First-principles data

α-cristobalite SiO2(101) with 4.9 single silanols per nm², band of the torsion of OH bonded to Si (one mode per cell) at the reacting site after the step O-HfBr3* + H → O-HfBr2* + HBr (earlier: HfBr4 binds at O-H and loses Br as HBr), 1.6 nm² cell by DFT (PBEsol) (remark: such values missed their lab check in r2SCAN+rVV10; the product may have lower forms) => harmonic frequency ω 489 cm⁻¹
IrAl (space group Pm-3m), Pt migration by the vacancy mechanism, on Al's site, paired with a vacancy of Al by DFT (r2SCAN) (remark: this method missed its lab check; the ideal crystal is unstable in this method; may not be converged with the cell's size; an upper bound) => activation energy for diffusion with a frozen-in vacancy concentration 2.90 eV
antipolar orthorhombic (Pbca) Hf0.25Zr0.75O2 with Sc on 6.25% of the cation sites and compensating vacancies on 1.56% of the O sites, stress-free, one quasi-random Zr23Hf7Sc2O63 cell by DFT (PBEsol) (remark: not checked against measurements) => minimum pseudocubic lattice parameter 5.015 Å, intermediate axis length of the pseudocubic unit cell 5.076 Å, largest pseudocubic lattice parameter 5.233 Å
bare cubic TaN(100), distorted, surface Ta atom (bonded to 5 N, and to Pt of the adsorbate; 0.5 Å below the adsorbate-free surface's top heavy atom) beside intact adsorbed Pt(MeCp)Me3, coverage 0.65 per nm² by PBEsol ΔSCF on r2SCAN+rVV10 geometries (remark: its lab check passed, but had no case like this; the thin slab distorts; the surface is metastable, as it has a lower form; partly dissociated, with a bond stretched by over 18%; the slab is probably too thin, so it may be 0.4 eV off) => Ta 4f7/2 core-level shift with respect to the substrate line 0.02 eV
beta-Si3N4 (space group P63/m), Hf on Si's site next to a vacancy of N, on the N site with 3 Si neighbours at a mean 1.73 Å, net spin 1 μB at charge 0 and 0 μB at charge -1 by HISS (remark: such barriers missed their lab check, and real ones can be far lower) => height of the crossing point above the initial-state minimum in the configuration coordinate diagram, electron capture at q = 0 1.87 eV, Eb (Marcus), electron capture, q = 0 1.72 eV, classical barrier to hole trapping by the defect in charge state -1, from configuration-coordinate curves 2.49 eV, non-radiative hole-capture barrier by Marcus theory, starting from charge state -1 2.07 eV
bare W(110), reaction Cl* + AlMe2* → AlMe2Cl (ligand's removal by a reducing agent's fragment; following AlMe2Cl → AlMe2* + Cl*; the grafted Al is bonded to four W of the surface), 1.13 nm² cell by r2SCAN+rVV10 (remark: the starting surface has a lower form) => zero-point energy correction to the activation energy -0.01 eV, zero-point vibrational contribution to the energy of reaction to the separated products -0.01 eV
reaction CoO(EtCp)* → CoO* + (EtCp)* on Co(0001) by rev-vdW-DF2 (remark: this method puts whole depositions too far uphill) => ΔE_rxn (species adsorbed separately) 0.55 eV
Hf-O bond of Hf(OH)3-OZr(OH)3 (model cluster of doped or mixed HfO2) cleaved in water by H3PO4, 3 additional explicit water molecules, 1 M etchant, pathway in which the metal first binds the incoming group by B3LYP-D4/C-PCM (remark: this method missed its lab check; the metal has fewer neighbors than in many solids, so may react far more easily than its film; the metal may hold too few waters; ωB97M-V's barriers on metals are below measured ones; forms with a further bridge, which can be much lower, were left out) => Gibbs free energy increase at 25 °C between the two points that define the ωB97M-V barrier 53.2 kJ/mol
ordered In0.75Al0.25As (space group P-43m), substitutional cadmium impurity at the indium site, ordered phase of the alloy by hybrid DFT (HSE06) (remark: spin-orbit coupling matters here, and is left out; may be too deep; not checked against measurements) => (0/-) thermodynamic transition level above the valence band edge 0.18 eV, (0/-) thermodynamic transition level below the conduction band edge 0.86 eV
polar orthorhombic (Pca21) Hf0.5Zr0.5O2 with Al on 3.12% of the cation sites and H on 1.56% of the anion sites, stress-free, one quasi-random Zr16Hf15AlO63H cell, uniform polarization reversal through the tetragonal structure by DFT (PBEsol) (remark: the same calculation in r2SCAN+rVV10 missed its lab check; real films switch at far lower fields) => intrinsic coercive field for forward switching, from the steepest slope of the energy path 13.1 MV/cm, intrinsic coercive field from max. dE/dP along the path, backward switching 10.3 MV/cm
amorphous In-Zn oxide (In:Zn = 5:1), O atom (neighbours In at 2.08 Å (which has 5 O), In at 2.12 Å (5 O), In at 2.21 Å (6 O), Zn at 2.25 Å (5 O); 3.72 Å from the defect) at an O vacancy holding two H (charge 0; as two H on metals; the missing O was bonded to 3 In; nearest metals In at 1.8 Å, In at 2.3 Å, In at 2.4 Å, In at 3.1 Å and In at 3.3 Å) by r2SCAN ΔSCF (remark: not checked against measurements; a learned potential made the glass) => O 1s BE shift vs. mean O BE of the defect-free film -0.30 eV
clean monoclinic ZrO2(-111) surface, surface O atom (bonded to 3 Zr, and to Mg of the adsorbate; 0.6 Å below the adsorbate-free surface's top heavy atom; one of 2 alike) beside intact adsorbed MgCp2, coverage = 0.75/nm2 by r2SCAN ΔSCF on r2SCAN+rVV10 geometries (remark: its lab check passed, but had no case like this; partly dissociated, with a bond stretched by over 18%) => EB(O 1s) (adsorbate-free surface E_vac = 0, calibrated to one experimental line) 534.83 eV, O 1s core-level shift with respect to the substrate line -0.32 eV, O 1s BE shift from the substrate line (initial-state part only) -0.36 eV, final-state contribution to the O 1s core-level shift relative to the substrate peak 0.04 eV
first intermediate in the aqueous oxidation of the Si-Si bond of Si(SiH3)F2-SiH3 (a cluster model of silicon) by HO2⁻, no further explicit waters, etchant at 1 mol/L, multistep oxidation; at this point: adduct by ωB97M-V/SMD//B3LYP-D4 => Wiberg bond order (WBO) of the silicon–silicon bond to the leaving group 0.93, intrinsic atomic orbital partial charge on the central silicon atom 1.16 e, intrinsic atomic orbital (IAO) charge of the departing silicon 0.34 e, WBI(Si–O, new bond) 0.29
gaseous MoOF4, name: tetrafluorooxomolybdenum by binary-encounter-Bethe (BEB) theory on G0W0 levels//ωB97X-D3(BJ) (remark: not checked against measurements) => electron-impact ionisation rate coefficient for Maxwellian electrons at kT = 2 eV 2.4e-17 m³/s, electron-impact ionisation rate coefficient for Maxwellian electrons at kT = 3 eV 4.3e-16 m³/s, electron-impact ionisation rate coefficient for Maxwellian electrons at kT = 5 eV 5.1e-15 m³/s, electron-impact ionisation rate coefficient for Maxwellian electrons at kT = 10 eV 4.1e-14 m³/s
a-In–Ga–Zn–O with cation ratio In:Ga:Zn = 5:1:6, O atom (bonded to 1 In and 3 Zn; 3.14 Å from the defect) at interstitial H (charge -1; as H on metal; nearest metals Zn at 1.6 Å, Zn at 1.9 Å, In at 2.0 Å, Zn at 2.2 Å and In at 3.4 Å) by DFT (r2SCAN) (remark: not checked against measurements; a learned potential made the glass; usually not the lowest form at this charge; without the cell's charged background, about 0.2 eV higher per unit of positive charge; with the core hole its sign may differ) => ΔEB(O 1s, initial state) with respect to the pristine-film O average -0.24 eV, change in the atom's initial-state O 1s binding energy on introducing the defect 0.02 eV
iodine-doped In2O3 (Ia-3) with [I_O] = 1.9×10²¹ cm⁻³ (4.17% of that sublattice), periodic charge-neutral doping, pristine r2SCAN lattice constants, SOC not included by HSE06 on r2SCAN geometries (remark: this method missed its lab check) => Burstein–Moss shift of the undoped host at the same electron concentration in the rigid-band approximation 1.735 eV, optical effective mass m*_opt from rigidly filling the undoped host's conduction band with as many electrons 0.440 m₀, unscreened plasma frequency ħω_p (rigid-band model of the undoped host, same electron density) 2.45 eV